Computed values

Calculations on a Cl atom (in Cl3Si; bonded to Si; accepting an H bond from O; one of 3 alike) of reacted SiCl4 (split into Cl3Si (on O) and Cl (on Si)) on dried non-crystalline SiO2 with strained, surface-exposed Si and free OH at an areal density of 1.4 nm⁻² (surface coverage 0.69 nm⁻²) with PBEsol ΔSCF on r2SCAN+rVV10 geometries (remark: its lab check passed, but had no case like this; one small patch, and a learned potential made the glass; the surface is metastable, as it has a lower form; other products may be lower) yield a core-level Cl 2p3/2 binding energy (from the vacuum level of the adsorbate-free surface, calibrated to one measured line) of 206.12 eV.